Simulation summary

At the HSE06+D3 level, an atomically thin sheet of V2CdBr6 (C2/m) (thickness 1 layer) (remark: not the ground state) shows a CBM depth below vacuum of 3.01 eV.
At the HISS level, the (11-20) surface of Rb2NaMnH6 (P-3m1) (film thickness 8.9 Å) shows a CBM depth below vacuum of 1.65 eV.
At the HSEsol level, the (110) surface of Cs5H4Br (C2/m) (13.0 Å film) shows a CBM depth below vacuum of 0.65 eV.
According to TASK, the (001) surface of AcBr2I (Cmcm) (film thickness 9.5 Å) has a CBM depth below vacuum of 2.12 eV.